Simulation summary

(101)-oriented SiO2 in the alpha-cristobalite phase with 4.9 surface F atoms per nm², etch step (*O)SiF3 + HF(g) → *OH + SiF4(g) (HF breaking the last Si-O back bond; once the site has reacted with 2 HF), 1.63 nm² cell by HSE06-D3(BJ)//r2SCAN+rVV10 with a CCSD(T) cluster correction (remark: r2SCAN+rVV10 missed its lab check on barriers) -> intrinsic activation barrier (referenced to the adsorbed reactants) 1.43 eV, transition-state energy relative to the separated reactants 1.11 eV, reverse activation energy relative to the adsorbed products 1.53 eV, largest forward energy span between any two states of the reaction profile, including desorption 1.43 eV